First-principles data

the RbBaBiTeO<sub>6</sub>(1 1 1) surface (space group F-43m, cubic) was studied in r2SCAN+rVV10 (remark: perhaps lowered by a distortion), where its surface energy σ equals 0.93 J/m2.
the Cu<sub>17</sub>S<sub>8</sub>(1 0 0) surface (space group P2, monoclinic) was studied in r²SCAN, where its surface energy σ equals 0.32 J/m2.
Within r²SCAN, the (120) surface of Li7TlGa8Te16 (space group P-4) is found to have a surface energy σ of 0.38 J/m2.
The (112) surface of NiCu6Ge (space group P4/mmm) (no spin) was studied in r²SCAN, where its surface energy σ equals 1.36 J/m2.
the RhBi<sub>3</sub>(3 0 1) surface (space group Im-3, cubic) was studied in r2SCAN+rVV10, where its surface energy σ equals 0.94 J/m2.
the TaVN<sub>2</sub>(10-10) surface (space group P-6m2, hexagonal) was studied in r²SCAN, where its surface energy σ equals 3.06 J/m2.
Within r²SCAN, the AcSeF(0 0 1) surface (space group P4/nmm, tetragonal) is found to have a surface energy σ of 0.49 J/m2.
Within r²SCAN, the Sr<sub>8</sub>Al<sub>12</sub>SnO<sub>24</sub>(2 1 1) surface (space group Pm-3m, cubic) is found to have a surface energy σ of 1.07 J/m2.
the Ca<sub>5</sub>LuGe<sub>3</sub>(0 3 1) surface (space group Imm2, orthorhombic) was studied in GGA-PBEsol, where its surface energy σ equals 0.62 J/m2.
The (001) surface of Ti2Ge3As (space group Amm2) was studied in r²SCAN, where its surface energy σ equals 0.62 J/m2.
Within r²SCAN, the Bi<sub>2</sub>MoO<sub>6</sub>(1 3 1) surface (space group Aea2, orthorhombic) is found to have a surface energy σ of 0.56 J/m2.
Within r²SCAN, the C49 titanium disilicide(1 0 1) surface is found to have a surface energy σ of 1.72 J/m2.
Within r²SCAN, the Ag<sub>6</sub>Ga<sub>7</sub>O<sub>14</sub>(02-21) surface (space group R-3, rhombohedral) is found to have a surface energy σ of 1.01 J/m2.
the Ca<sub>3</sub>SnO(11-26) surface (space group R-3m, rhombohedral) was studied in r²SCAN (remark: may be polar), where its surface energy σ equals 1.03 J/m2.
The (120) surface of Sc2TiWN5H (space group P1) was studied in r²SCAN, where its surface energy σ equals 1.29 J/m2.
the ZrNb<sub>2</sub>N<sub>4</sub>(0001) surface (space group P6<sub>3</sub>/mmc, hexagonal) was studied in r²SCAN, where its surface energy σ equals 1.28 J/m2.
Within r²SCAN, the Ca<sub>3</sub>NTe(1 1 0) surface (space group Pm-3m, cubic) is found to have a surface energy σ of 0.38 J/m2.
The (051) surface of Pt3Ga2Si4 (space group Imm2) was studied in r²SCAN, where its surface energy σ equals 1.12 J/m2.
the Ba<sub>4</sub>TiBi<sub>4</sub>(2 2 1) surface (space group P-42<sub>1</sub>c, tetragonal) was studied in r2SCAN+rVV10 (remark: perhaps lowered by a distortion), where its surface energy σ equals 0.53 J/m2.
The (221) surface of FeSi-type RuSi (space group P213) was studied in r²SCAN (remark: may be polar), where its surface energy σ equals 2.49 J/m2.
The (131) surface of Li2GeO3 (space group C2/m) was studied in r²SCAN, where its surface energy σ equals 0.87 J/m2.
The (001) surface of LiInTe (space group P4/nmm) was studied in r2SCAN+rVV10, where its surface energy σ equals 0.28 J/m2.
the Li<sub>2</sub>Mo<sub>3</sub>Se<sub>4</sub>(10-11) surface (space group R-3, rhombohedral) was studied in r²SCAN (remark: may be polar), where its surface energy σ equals 0.66 J/m2.
the rhodium aluminide(0 0 1) surface (space group Pnma, orthorhombic) was studied in r²SCAN, where its surface energy σ equals 1.63 J/m2.
Within r²SCAN, the Ta<sub>3</sub>NbN<sub>4</sub>(40-41) surface (space group P-6m2, hexagonal) is found to have a surface energy σ of 3.17 J/m2.
Within r²SCAN, the ZnSn<sub>3</sub>O<sub>7</sub>(1 0 -3) surface (space group P2/m, monoclinic) is found to have a surface energy σ of 1.11 J/m2.
Within r2SCAN+U, the (111) surface of orthorhombic WO2 (space group Pnma) is found to have a surface energy σ of 1.45 J/m2.
Within r²SCAN, the BaIr<sub>2</sub>Si<sub>2</sub>(0 0 1) surface (space group I4/mmm, tetragonal) (alternative termination) is found to have a surface energy σ of 1.02 J/m2.
the Li<sub>6</sub>BiTaO<sub>8</sub>(0 1 0) surface (space group P2, monoclinic) was studied in r²SCAN, where its surface energy σ equals 0.88 J/m2.
Within r²SCAN, the AcSnGe(1 0 5) surface (space group I4<sub>1</sub>md, tetragonal) is found to have a surface energy σ of 0.52 J/m2.
Within r²SCAN, the (112) surface of TiIrGe (space group Pnma) is found to have a surface energy σ of 1.67 J/m2.
Within r²SCAN, the (111) surface of PrRu2Si2 (space group Fddd) is found to have a surface energy σ of 1.54 J/m2.